double perovskite Cs₂CuSbCl₆ was studied in an independent-particle absorption spectrum (r²SCAN+rVV10, shifted to HSE06's gap), where its theoretical maximum solar cell efficiency for a film 100 nm thick equals 3.4 %, its Δn at 589 nm equals 0.000, its index of refraction n for 589 nm light equals 2.52 and its calculated absorption onset relative to the band gap equals 1.17 eV.

K₃NbSe₄ [Pnma, #62] was studied in an independent-particle absorption spectrum (r²SCAN+rVV10, shifted to HSE06's gap), where its theoretical maximum solar cell efficiency for a film 100 nm thick equals 4.8 %, its Δn at 589 nm equals 0.070, its index of refraction n for 589 nm light equals 2.43 and its calculated absorption onset relative to the band gap equals 0.23 eV.

Sr3NbSb3O [Pnma] was studied in an independent-particle absorption spectrum (r²SCAN+rVV10, shifted to HSE06's gap), where its theoretical maximum solar cell efficiency for a film 100 nm thick equals 25.1 %, its Δn at 589 nm equals 0.764, its index of refraction n for 589 nm light equals 3.48 and its calculated absorption onset relative to the band gap equals 0.15 eV.

Within an independent-particle absorption spectrum (r²SCAN+rVV10, shifted to HSE06's gap), cubic cesium trichlorostannate is found to have a theoretical maximum solar cell efficiency for a film 100 nm thick of 21.8 %, a Δn at 589 nm of 0.000, an index of refraction n for 589 nm light of 2.40 and a calculated absorption onset relative to the band gap of 0.03 eV.

Ba₂SbCl [R-3m, #166] was studied in an independent-particle absorption spectrum (r²SCAN+rVV10, shifted to HSE06's gap), where its theoretical maximum solar cell efficiency for a film 100 nm thick equals 22.9 %, its Δn at 589 nm equals 0.257, its index of refraction n for 589 nm light equals 2.87 and its calculated absorption onset relative to the band gap equals 0.14 eV.

Within an independent-particle absorption spectrum (r²SCAN+rVV10, shifted to HSE06's gap), CuCdSbSe₄ [I-4, #82] is found to have a theoretical maximum solar cell efficiency for a film 100 nm thick of 23.8 %, a Δn at 589 nm of 0.462, an index of refraction n for 589 nm light of 2.56 and a calculated absorption onset relative to the band gap of 0.02 eV.